Formula & Symmetry & Theory & Lowest direct exciton binding energy [eV] & Real part of the complex refractive index at 589 nm with excitonic effects \\
\hline
GeSiO4 & F-43m & G0W0+BSE & 1.702 & 1.430 \\